Within SevenNet-0 (machine-learned potential), uranium cobalt germanide (U2Co3Ge) (space group #194) is found to have a polycrystalline shear modulus in the Voigt-Reuss-Hill approximation of 15.94 GPa, a polycrystalline Young's modulus (Hill) of 46.37 GPa, a stiffness matrix element C11 of 200.6 GPa, a stiffness matrix element C12 of 128.7 GPa, a stiffness matrix element C13 of 155.1 GPa and a stiffness matrix element C33 of 316.1 GPa.
Within HSE06, potassium scandium telluride (KScTe4) (space group #125) is found to have a polycrystalline shear modulus in the Voigt-Reuss-Hill approximation of 18.38 GPa, a polycrystalline Young's modulus (Hill) of 46.09 GPa, a stiffness matrix element C11 of 70.71 GPa, a stiffness matrix element C12 of 49.13 GPa, a stiffness matrix element C13 of 8.88 GPa and a stiffness matrix element C33 of 38.24 GPa.
silver copper aluminum telluride (AgCuAl2Te4) (space group #121) was studied in LDA, where its polycrystalline shear modulus in the Voigt-Reuss-Hill approximation equals 22.25 GPa, its polycrystalline Young's modulus (Hill) equals 59.35 GPa, its stiffness matrix element C11 equals 78.38 GPa, its stiffness matrix element C12 equals 51.27 GPa, its stiffness matrix element C13 equals 49.74 GPa and its stiffness matrix element C33 equals 78.39 GPa.
Zr8C5N3 (space group #166) was studied in PET-OMAD-S (machine-learned potential), where its polycrystalline shear modulus in the Voigt-Reuss-Hill approximation equals 154.4 GPa, its polycrystalline Young's modulus (Hill) equals 377.2 GPa, its stiffness matrix element C11 equals 423.4 GPa, its stiffness matrix element C12 equals 116.2 GPa, its stiffness matrix element C13 equals 138.9 GPa and its stiffness matrix element C33 equals 397.9 GPa.
Within PBEsol, barium strontium tin oxide (BaSr2SnO) (space group #123) is found to have a polycrystalline shear modulus in the Voigt-Reuss-Hill approximation of 34.24 GPa, a polycrystalline Young's modulus (Hill) of 82.28 GPa, a maximum zone-centre phonon frequency ω_max of the modelled cell of 253.4 cm^-1, an energy of mixing ΔE_mix (reference states: Ba3SnO and Sr3SnO, both in space group Pm-3m) of 22.74 meV/atom, a VRH Poisson's ratio of 0.201 and a longitudinal sound velocity v_l (polycrystalline) of 4.185 km/s.
Within MACE-MPA-0 (machine-learned potential), intermetallic Ca2AuGa (space group #225) is found to have a polycrystalline shear modulus in the Voigt-Reuss-Hill approximation of 20.21 GPa, a polycrystalline Young's modulus (Hill) of 51.85 GPa, a stiffness matrix element C11 of 55.22 GPa, a stiffness matrix element C12 of 32.11 GPa, a stiffness matrix element C44 of 29.38 GPa and a VRH Poisson's ratio of 0.283.
Within PBEsol, Pb2CdSeTe2 (space group #12) is found to have a polycrystalline shear modulus in the Voigt-Reuss-Hill approximation of 21.06 GPa, a polycrystalline Young's modulus (Hill) of 54.17 GPa, a VRH Poisson's ratio of 0.286, a longitudinal sound velocity v_l (polycrystalline) of 2.958 km/s, a transverse acoustic velocity v_T in polycrystalline form of 1.620 km/s and a θ_D from elastic constants of 173.7 K.
intermetallic Mg3Lu3Ir2Au (space group #189) was studied in PET-MAD-S 1.6 (machine-learned potential), where its polycrystalline shear modulus in the Voigt-Reuss-Hill approximation equals 33.23 GPa, its polycrystalline Young's modulus (Hill) equals 89.13 GPa, its stiffness matrix element C11 equals 130.5 GPa, its stiffness matrix element C12 equals 61.61 GPa, its stiffness matrix element C13 equals 85.92 GPa and its stiffness matrix element C33 equals 114.9 GPa.
cesium bromide (CsBr2) (space group #12) was studied in CAM-B3LYP, where its polycrystalline shear modulus in the Voigt-Reuss-Hill approximation equals 2.17 GPa, its polycrystalline Young's modulus (Hill) equals 5.94 GPa, its VRH Poisson's ratio equals 0.371, its longitudinal sound velocity v_l (polycrystalline) equals 1.798 km/s, its transverse acoustic velocity v_T in polycrystalline form equals 0.815 km/s and its θ_D from elastic constants equals 74.43 K.
intermetallic FePd5 (space group #65) was studied in PET-OMat-S (machine-learned potential), where its polycrystalline shear modulus in the Voigt-Reuss-Hill approximation equals 58.73 GPa, its polycrystalline Young's modulus (Hill) equals 154.8 GPa, its VRH Poisson's ratio equals 0.317, its longitudinal sound velocity v_l (polycrystalline) equals 4.479 km/s, its transverse acoustic velocity v_T in polycrystalline form equals 2.317 km/s and its θ_D from elastic constants equals 314.0 K.
La2Sc4Ge3O2 (space group I4/mmm) was studied in MACE-MPA-0 (machine-learned potential), where its polycrystalline shear modulus in the Voigt-Reuss-Hill approximation equals 45.83 GPa, its polycrystalline Young's modulus (Hill) equals 112.0 GPa, its stiffness matrix element C11 equals 130.8 GPa, its stiffness matrix element C12 equals 57.60 GPa, its stiffness matrix element C13 equals 30.30 GPa and its stiffness matrix element C33 equals 113.6 GPa.
Within PET-OMat-S (machine-learned potential), intermetallic MnCo2Ga3 (space group #123) is found to have a polycrystalline shear modulus in the Voigt-Reuss-Hill approximation of 65.91 GPa, a polycrystalline Young's modulus (Hill) of 171.4 GPa, a stiffness matrix element C11 of 238.5 GPa, a stiffness matrix element C12 of 82.65 GPa, a stiffness matrix element C13 of 120.5 GPa and a stiffness matrix element C33 of 168.5 GPa.